Computed values

Mn₄Al₆WO₁₆ [#82] | PBE+U | lattice parameter a 9.114 angstrom | length of lattice vector c 9.321 angstrom
YFeB₂ [#62] | GGA-PBE | lattice parameter a 5.808 angstrom | lattice constant b 5.203 angstrom | length of lattice vector c 6.127 angstrom